DFT results

tetragonal Pt4Si3Sr2Zn (P-4m2), (112) facet
functional: r2SCAN meta-GGA
γ_surf: 0.92 J/m2

Mg2IrSn (F-43m), (311) surface
functional: r2SCAN meta-GGA
γ_surf: 0.44 J/m2